Computed values

2H-molybdenum ditelluride [No. 194], Ta at the Mo position / DFT-HSE06 / nearest-neighbour Ta–Te distance, charge state 0 2.74 angstrom / displacement of Ta from the lattice site in charge state 0 0.01 angstrom